First-principles data

Y3NiAl in Pnma / DFT (r2SCAN) / Vzz(Ni) 2.18 ×10²¹ V/m² / Ni quadrupolar asymmetry parameter ηQ 0.56 / absolute value of eQV_zz/h at the nickel nucleus 8.55 MHz / highest NQR transition frequency for Ni 4.50 MHz / Vzz(Al) 1.10 ×10²¹ V/m² / Al quadrupolar asymmetry parameter ηQ 0.31
Sr2Zn2GeSi in P-6m2 / hybrid DFT (HSE06) / calculated bandgap energy 0.00 eV